Simulation summary

alumina (R3m, no. 160), (11-20) surface plane, film thickness 4.5 Å by GGA-PBEsol → E_vac − E_CBM 3.54 eV; vs lab value: Al2O3 (phase not stated): electron affinity 1.35 eV
α-lithium metaborate, (010) surface plane, film thickness 4.4 Å by AM05 → E_vac − E_CBM 1.89 eV
CdZn3Cl8 (R-3m, no. 166), two-dimensional crystal, 1L nanosheet by rev-vdW-DF2 → E_vac − E_CBM 3.78 eV
alpha-titanium(III) oxide by GGA-PBE (remark: doubtful) → electronic DOS in a window of about ±0.4 eV centered on the Fermi energy 0.500 states/eV per atom